First-principles data

Ra2LaOsO6 (Fm-3m)
functional: PBEsol
remark: not the ground state
density of states within about 0.2 eV of the Fermi level: 0.259 states/eV per atom
spin polarisation near the Fermi level: 51.75 %
largest spin moment on one atom: 1.406 μB

Sr<sub>3</sub>PdAl<sub>3</sub>Ge<sub>2</sub> (P-62m)
functional: HLE17
remark: doubtful
density of states within about 0.2 eV of the Fermi level: 0.445 states/eV per atom

InTiPt<sub>6</sub> (P4/mmm)
functional: PBEsol
density of states within about 0.2 eV of the Fermi level: 0.530 states/eV per atom
shear modulus (Hill average): 94.54 GPa
Young's modulus (Hill average): 251.1 GPa
elastic constant C11: 344.8 GPa
elastic constant C12: 196.4 GPa
elastic constant C13: 193.3 GPa

Hf<sub>2</sub>TiSe<sub>6</sub> (R-3), biaxially strained by -1.5% in the (0001) plane
functional: optB88-vdW
density of states within about 0.2 eV of the Fermi level: 0.103 states/eV per atom

TaCr<sub>2</sub>Mn (F-43m), (111)-plane biaxial strain: +2.4%, cell clamped out of plane
functional: HSE06
density of states within about 0.2 eV of the Fermi level: 0.280 states/eV per atom
mean Fermi velocity: 3.125 10⁵ m/s
energy relative to the unstrained cell: 24.06 meV/atom
mean in-plane stress, positive in tension: 12.25 GPa

HfNi<sub>4</sub>Au (F-43m)
functional: r2SCAN
density of states within about 0.2 eV of the Fermi level: 0.597 states/eV per atom

CaOsPtSi2 (I-4m2)
functional: MS1
density of states within about 0.2 eV of the Fermi level: 0.298 states/eV per atom

In<sub>2</sub>B<sub>2</sub>P<sub>3</sub>Sb (R3m)
functional: r2SCAN+SOC
density of states within about 0.2 eV of the Fermi level: 0.022 states/eV per atom

MgZrCo<sub>4</sub> (F-43m)
functional: HSE06
density of states within about 0.2 eV of the Fermi level: 0.338 states/eV per atom
spin polarisation near the Fermi level: 6.91 %
largest spin moment on one atom: 1.962 μB

TaCo2Ga (Fm-3m), -3.6% biaxial strain in the (001) plane, other dimensions held
functional: r2SCAN
density of states within about 0.2 eV of the Fermi level: 0.188 states/eV per atom
mean Fermi velocity: 4.961 10⁵ m/s
spin polarisation near the Fermi level: 99.97 %
largest spin moment on one atom: 1.105 μB
energy relative to the unstrained cell: 55.73 meV/atom
mean in-plane stress, positive in tension: -20.83 GPa

LiHgN (R3m), on the lattice of LiCdN
functional: LDA
density of states within about 0.2 eV of the Fermi level: 0.184 states/eV per atom

hexagonal diamond elemental tin (P6<sub>3</sub>/mmc)
functional: PBEsol
density of states within about 0.2 eV of the Fermi level: 0.053 states/eV per atom

Na3N (Pm-3m)
functional: HSE06
density of states within about 0.2 eV of the Fermi level: 0.549 states/eV per atom
mean Fermi velocity: 1.261 10⁵ m/s

awaruite (Ni<sub>3</sub>Fe)
functional: OFR2
density of states within about 0.2 eV of the Fermi level: 0.706 states/eV per atom
mean Fermi velocity: 3.209 10⁵ m/s
spin polarisation near the Fermi level: -58.54 %
largest spin moment on one atom: 2.958 μB
experimental value: ordered moment = 3 μB (for Fe, ordered alloy, approximate value, neutron scattering)

Mg2Hf2Zr (I4/mmm)
functional: vdW-DF3-opt1
density of states within about 0.2 eV of the Fermi level: 0.684 states/eV per atom

CrB<sub>3</sub> (R-3m)
functional: HSE03
remark: doubtful: the average over energy may be far from the value at the Fermi level itself, and can even change the other way
density of states within about 0.2 eV of the Fermi level: 0.082 states/eV per atom

YAuZn<sub>2</sub>Ga (I-4m2)
functional: PBEsol
density of states within about 0.2 eV of the Fermi level: 0.491 states/eV per atom

CuIn<sub>3</sub>Sb<sub>2</sub>S<sub>2</sub> (P-4m2)
functional: r2SCAN
density of states within about 0.2 eV of the Fermi level: 0.154 states/eV per atom

Sc<sub>3</sub>Zn<sub>2</sub>In (P4/mmm)
functional: r2SCAN+SOC
density of states within about 0.2 eV of the Fermi level: 0.678 states/eV per atom

TiWPtAl<sub>3</sub> (Amm2), -2% uniaxial deformation along [010]
functional: HLE17
density of states within about 0.2 eV of the Fermi level: 0.375 states/eV per atom

Hf<sub>2</sub>TaSe<sub>4</sub>Te<sub>2</sub> (P3m1), -0.5% uniaxial deformation along [1-100]
functional: LDA
density of states within about 0.2 eV of the Fermi level: 0.395 states/eV per atom

LaPdZnSi<sub>2</sub> (I-4m2)
functional: HSE06
density of states within about 0.2 eV of the Fermi level: 0.191 states/eV per atom
shear modulus (Hill average): 68.16 GPa
Young's modulus (Hill average): 169.9 GPa
elastic constant C11: 187.1 GPa
elastic constant C12: 58.43 GPa
elastic constant C13: 80.34 GPa

NiAu3 (P4/mmm), -4.5% biaxial strain in the (001) plane
functional: mBEEF
density of states within about 0.2 eV of the Fermi level: 0.667 states/eV per atom
mean Fermi velocity: 4.767 10⁵ m/s

dihafnium silicide (Hf<sub>2</sub>Si) (I4/mcm), biaxially strained by +2.4% in the (001) plane
functional: BEEF-vdW
remark: doubtful
density of states within about 0.2 eV of the Fermi level: 0.357 states/eV per atom

Hf<sub>2</sub>VSi<sub>2</sub>Ge (Cmmm), fixed Ti<sub>2</sub>VSi<sub>2</sub>Ge cell
functional: HSE06
density of states within about 0.2 eV of the Fermi level: 0.378 states/eV per atom

Tl<sub>4</sub>Bi (P-3m1)
functional: HISS
density of states within about 0.2 eV of the Fermi level: 0.379 states/eV per atom

1T-silicon ditelluride (P-3m1), +1% uniaxial deformation along [11-20]
functional: rVV10
remark: doubtful
density of states within about 0.2 eV of the Fermi level: 0.524 states/eV per atom

MgNiO<sub>2</sub> (I4<sub>1</sub>/amd)
functional: AM05+SOC
remark: not the ground state
density of states within about 0.2 eV of the Fermi level: 0.424 states/eV per atom
largest spin moment on one atom: 1.162 μB
largest orbital moment on one atom, in size: 0.109 μB

W2Mo2Al3Pt (Cmm2), on the lattice of W2Mo2Ir3Pt
functional: PBEsol
density of states within about 0.2 eV of the Fermi level: 0.591 states/eV per atom

ruthenium oxide (RuO<sub>2</sub>) (P4<sub>2</sub>/mnm)
functional: LDA
density of states within about 0.2 eV of the Fermi level: 0.585 states/eV per atom

MnFeZn4 (P4/mmm)
functional: r2SCAN
density of states within about 0.2 eV of the Fermi level: 0.453 states/eV per atom
spin polarisation near the Fermi level: -45.58 %
largest spin moment on one atom: 3.890 μB

PtAu<sub>5</sub> (Cmmm)
functional: rMS-RPBEl
density of states within about 0.2 eV of the Fermi level: 0.329 states/eV per atom